First-principles data

Within ωB97X-D3(BJ), gaseous Hf(OMe)4(OMe2) (name: (dimethyl ether)tetramethoxohafnium) is found to have a Hirshfeld charge on the Hf atom of 0.78 e, a least positive Hirshfeld charge on one methoxo ligand of -0.27 e, a most positive Hirshfeld charge on one methoxo ligand of -0.22 e and a Hirshfeld charge on the dimethyl ether ligand of 0.21 e.